[HSE06 (relaxed in HSE06)] interstitial H in amorphous InGaZnO4 of low density (4.75 g/cm³), mean over samples (remark: a learned potential made the glass; not checked against measurements; the RPA puts such levels lower in energy): level depth E_C − ε(+1/-1) with each charge at its own most stable site (charge -1 limited to the hydride form) = -0.52 eV, E_C − ε(+1/-1) with each charge state at its lowest-energy site = -0.20 eV